Computed values

Compound; Space group; System; Theory; Remark; Result
LaRh3Si2; P6/mmm; relaxed using the r2SCAN functional; r²SCAN + Boltzmann transport with a constant mean free path; "this method missed its lab check; the bands' parts of the mean Hall coefficient nearly cancel, so unequal scattering could change even its sign; so anisotropic that a polycrystal's value can lie far from the mean"; "apparent charge-carrier density from the modulus of the mean Hall constant at 295 K 4.47 ×10²² cm⁻³; Hall mobility per nm of mean free path at 295 K 0.787 cm²/Vs"
NbRh3; P63/mmc; r2SCAN structure; LAK + Boltzmann transport with a constant mean free path; "the same calculation in r2SCAN missed its lab check; may not be converged"; "apparent charge-carrier density from the modulus of the mean Hall constant at 295 K 3.43 ×10²² cm⁻³; Hall mobility per nm of mean free path at 295 K 1.99 cm²/Vs"
Nb5Pd4P4; I4/m; relaxed using the r2SCAN functional; HSE06 + Boltzmann transport with a constant mean free path; the same calculation in r2SCAN missed its lab check; "apparent charge-carrier density from the modulus of the mean Hall constant at 295 K 1.73 ×10²² cm⁻³; Hall mobility per nm of mean free path at 295 K 1.48 cm²/Vs"
NiAs-type ScTe; P63/mmc; relaxed using the r2SCAN functional; PBEsol + Boltzmann transport with a constant mean free path; "the same calculation in r2SCAN missed its lab check; without dispersion, so weakly bound layers or chains may lie too far apart; so anisotropic that a polycrystal's value can lie far from the mean"; "apparent charge-carrier density from the modulus of the mean Hall constant at 295 K 4.10 ×10²² cm⁻³; Hall mobility per nm of mean free path at 295 K 0.798 cm²/Vs"
YCuSb2; P4/nmm; relaxed using the r2SCAN functional; r²SCAN with spin–orbit coupling + Boltzmann transport with a constant mean free path; "the same calculation in r2SCAN missed its lab check; the mean Hall coefficient's sign depends on the scattering that is assumed; so anisotropic that a polycrystal's value can lie far from the mean"; "apparent charge-carrier density from the modulus of the mean Hall constant at 295 K 16.3 ×10²² cm⁻³; Hall mobility per nm of mean free path at 295 K 0.188 cm²/Vs"
beta-LiAl; Fd-3m; relaxed using the r2SCAN functional; LAK + Boltzmann transport with a constant mean free path; "the same calculation in r2SCAN missed its lab check; the mean Hall coefficient's sign depends on the scattering that is assumed"; "apparent charge-carrier density from the modulus of the mean Hall constant at 295 K 5.06 ×10²² cm⁻³; Hall mobility per nm of mean free path at 295 K 0.230 cm²/Vs"
LiAu3Sn4; P63mc; relaxed using the r2SCAN functional; LAK + Boltzmann transport with a constant mean free path; "the same calculation in r2SCAN missed its lab check; so anisotropic that a polycrystal's value can lie far from the mean"; "apparent charge-carrier density from the modulus of the mean Hall constant at 295 K 2.28 ×10²² cm⁻³; Hall mobility per nm of mean free path at 295 K 1.36 cm²/Vs"
TlCu6S4; I4/mmm; r2SCAN structure; LAK + Boltzmann transport with a constant mean free path; "the same calculation in r2SCAN missed its lab check; so anisotropic that a polycrystal's value can lie far from the mean"; "apparent charge-carrier density from the modulus of the mean Hall constant at 295 K 0.770 ×10²² cm⁻³; Hall mobility per nm of mean free path at 295 K 2.23 cm²/Vs"
TlMo3Te3; P63/m; relaxed using the r2SCAN functional; PBEsol + Boltzmann transport with a constant mean free path; "the same calculation in r2SCAN missed its lab check; without dispersion, so weakly bound layers or chains may lie too far apart; its Fermi surface is small, so slight doping could change this greatly; so anisotropic that a polycrystal's value can lie far from the mean; numerically unsure, as it hardly conducts in one direction"; apparent charge-carrier density from the modulus of the mean Hall constant at 295 K 0.0233 ×10²² cm⁻³
BaTl4; C2/m; relaxed using the r2SCAN functional, b the shortest axis and a the longest; r²SCAN with spin–orbit coupling + Boltzmann transport with a constant mean free path; the same calculation in r2SCAN missed its lab check; "apparent charge-carrier density from the modulus of the mean Hall constant at 295 K 6.25 ×10²² cm⁻³; Hall mobility per nm of mean free path at 295 K 0.237 cm²/Vs"
TlCu2Se2; I4/mmm; relaxed using the r2SCAN functional; r²SCAN with spin–orbit coupling + Boltzmann transport with a constant mean free path; "the same calculation in r2SCAN missed its lab check; so anisotropic that a polycrystal's value can lie far from the mean"; "apparent charge-carrier density from the modulus of the mean Hall constant at 295 K 2.31 ×10²² cm⁻³; Hall mobility per nm of mean free path at 295 K 1.19 cm²/Vs"
La3Pt3Bi4; I-43d; relaxed using the r2SCAN functional; LAK + Boltzmann transport with a constant mean free path; "the same calculation in r2SCAN missed its lab check; without dispersion, so weakly bound layers or chains may lie too far apart"; "apparent charge-carrier density from the modulus of the mean Hall constant at 295 K 2.15 ×10²² cm⁻³; Hall mobility per nm of mean free path at 295 K 0.721 cm²/Vs"
half-Heusler MgAuSn; F-43m; relaxed using the r2SCAN functional; LAK + Boltzmann transport with a constant mean free path; the same calculation in r2SCAN missed its lab check; "apparent charge-carrier density from the modulus of the mean Hall constant at 295 K 2.77 ×10²² cm⁻³; Hall mobility per nm of mean free path at 295 K 1.89 cm²/Vs"
Td-TaIrTe4; -; crystal structure from r²SCAN, cell edges a, b, c in order of increasing length; r²SCAN with spin–orbit coupling + Boltzmann transport with a constant mean free path; "the same calculation in r2SCAN missed its lab check; without dispersion, so weakly bound layers or chains may lie too far apart; its Fermi surface is small, so slight doping could change this greatly; so anisotropic that a polycrystal's value can lie far from the mean; numerically unsure, as it hardly conducts in one direction"; apparent charge-carrier density from the modulus of the mean Hall constant at 295 K 0.0241 ×10²² cm⁻³
LaPdTl; P-62m; relaxed using the r2SCAN functional; r²SCAN with spin–orbit coupling + Boltzmann transport with a constant mean free path; "the same calculation in r2SCAN missed its lab check; so anisotropic that a polycrystal's value can lie far from the mean"; "apparent charge-carrier density from the modulus of the mean Hall constant at 295 K 1.14 ×10²² cm⁻³; Hall mobility per nm of mean free path at 295 K 2.55 cm²/Vs"
rock-salt LaSe; Fm-3m; r2SCAN structure; HSE06 + Boltzmann transport with a constant mean free path; "the same calculation in r2SCAN missed its lab check; without dispersion, so weakly bound layers or chains may lie too far apart"; "apparent charge-carrier density from the modulus of the mean Hall constant at 295 K 2.19 ×10²² cm⁻³; Hall mobility per nm of mean free path at 295 K 2.33 cm²/Vs"
MgZn2-type CsNa2; -; relaxed using the r2SCAN functional; LAK + Boltzmann transport with a constant mean free path; the same calculation in r2SCAN missed its lab check; "apparent charge-carrier density from the modulus of the mean Hall constant at 295 K 1.04 ×10²² cm⁻³; Hall mobility per nm of mean free path at 295 K 1.62 cm²/Vs"
Zr2Sb; I4/mmm; relaxed using the r2SCAN functional; PBEsol + Boltzmann transport with a constant mean free path; "the same calculation in r2SCAN missed its lab check; so anisotropic that a polycrystal's value can lie far from the mean"; "apparent charge-carrier density from the modulus of the mean Hall constant at 295 K 2.36 ×10²² cm⁻³; Hall mobility per nm of mean free path at 295 K 1.70 cm²/Vs"
AgTe3; Im-3m; r2SCAN structure; LAK + Boltzmann transport with a constant mean free path; "the same calculation in r2SCAN missed its lab check; without dispersion, so weakly bound layers or chains may lie too far apart; the lattice has imaginary phonons at 295 K in one or more functionals"; "apparent charge-carrier density from the modulus of the mean Hall constant at 295 K 4.65 ×10²² cm⁻³; Hall mobility per nm of mean free path at 295 K 1.09 cm²/Vs"
hcp Zn; P63/mmc; relaxed using the r2SCAN functional; HSE06 + Boltzmann transport with a constant mean free path; the same calculation in r2SCAN missed its lab check; "apparent charge-carrier density from the modulus of the mean Hall constant at 295 K 3.97 ×10²² cm⁻³; Hall mobility per nm of mean free path at 295 K 1.66 cm²/Vs"
YPdIn; P-62m; r2SCAN structure; LAK + Boltzmann transport with a constant mean free path; "the same calculation in r2SCAN missed its lab check; may not be converged; so anisotropic that a polycrystal's value can lie far from the mean"; "apparent charge-carrier density from the modulus of the mean Hall constant at 295 K 2.24 ×10²² cm⁻³; Hall mobility per nm of mean free path at 295 K 1.66 cm²/Vs"
YCoIn5; P4/mmm; relaxed using the r2SCAN functional; LAK + Boltzmann transport with a constant mean free path; the same calculation in r2SCAN missed its lab check; "apparent charge-carrier density from the modulus of the mean Hall constant at 295 K 3.38 ×10²² cm⁻³; Hall mobility per nm of mean free path at 295 K 0.923 cm²/Vs"
antiperovskite Ni3InN; -; relaxed using the r2SCAN functional; HSE06 + Boltzmann transport with a constant mean free path; the same calculation in r2SCAN missed its lab check; "apparent charge-carrier density from the modulus of the mean Hall constant at 295 K 0.935 ×10²² cm⁻³; Hall mobility per nm of mean free path at 295 K 3.23 cm²/Vs"
B2 TiOs; -; relaxed using the r2SCAN functional; LAK + Boltzmann transport with a constant mean free path; the same calculation in r2SCAN missed its lab check; "apparent charge-carrier density from the modulus of the mean Hall constant at 295 K 1.33 ×10²² cm⁻³; Hall mobility per nm of mean free path at 295 K 1.75 cm²/Vs"
KNb4O6; P4/mmm; relaxed using the r2SCAN functional; r²SCAN with spin–orbit coupling + Boltzmann transport with a constant mean free path; the same calculation in r2SCAN missed its lab check; "apparent charge-carrier density from the modulus of the mean Hall constant at 295 K 3.30 ×10²² cm⁻³; Hall mobility per nm of mean free path at 295 K 0.940 cm²/Vs"
BaAu2In2; Pnma; relaxed using the r2SCAN functional, b the shortest axis and c the longest; r²SCAN with spin–orbit coupling + Boltzmann transport with a constant mean free path; "the same calculation in r2SCAN missed its lab check; so anisotropic that a polycrystal's value can lie far from the mean"; "apparent charge-carrier density from the modulus of the mean Hall constant at 295 K 2.26 ×10²² cm⁻³; Hall mobility per nm of mean free path at 295 K 1.23 cm²/Vs"
Ba3Sn5; Cmcm; r2SCAN structure, axes b < a < c; r²SCAN + Boltzmann transport with a constant mean free path; "this method missed its lab check; the bands' parts of the mean Hall coefficient nearly cancel, so unequal scattering could change even its sign"; "apparent charge-carrier density from the modulus of the mean Hall constant at 295 K 1.82 ×10²² cm⁻³; Hall mobility per nm of mean free path at 295 K 0.847 cm²/Vs"
Hf2Be17; R-3m; r2SCAN structure; HSE06 + Boltzmann transport with a constant mean free path; the same calculation in r2SCAN missed its lab check; "apparent charge-carrier density from the modulus of the mean Hall constant at 295 K 2.20 ×10²² cm⁻³; Hall mobility per nm of mean free path at 295 K 1.55 cm²/Vs"
YCoGe2; Cmcm; r2SCAN structure, axes c < a < b; HSE06 + Boltzmann transport with a constant mean free path; "the same calculation in r2SCAN missed its lab check; so anisotropic that a polycrystal's value can lie far from the mean"; "apparent charge-carrier density from the modulus of the mean Hall constant at 295 K 6.09 ×10²² cm⁻³; Hall mobility per nm of mean free path at 295 K 0.748 cm²/Vs"
B2 MgRh; -; relaxed using the r2SCAN functional; r²SCAN + Boltzmann transport with a constant mean free path; this method missed its lab check; "apparent charge-carrier density from the modulus of the mean Hall constant at 295 K 6.64 ×10²² cm⁻³; Hall mobility per nm of mean free path at 295 K 1.22 cm²/Vs"
α-Ta3Ge; -; relaxed using the r2SCAN functional; HSE06 + Boltzmann transport with a constant mean free path; the same calculation in r2SCAN missed its lab check; "apparent charge-carrier density from the modulus of the mean Hall constant at 295 K 0.393 ×10²² cm⁻³; Hall mobility per nm of mean free path at 295 K 4.16 cm²/Vs"
ZrCo3B2; P6/mmm; relaxed using the r2SCAN functional; LAK + Boltzmann transport with a constant mean free path; "the same calculation in r2SCAN missed its lab check; the lattice has imaginary phonons at 295 K in one or more functionals; the mean Hall coefficient's sign depends on the scattering that is assumed; so anisotropic that a polycrystal's value can lie far from the mean"; "apparent charge-carrier density from the modulus of the mean Hall constant at 295 K 14.3 ×10²² cm⁻³; Hall mobility per nm of mean free path at 295 K 0.386 cm²/Vs"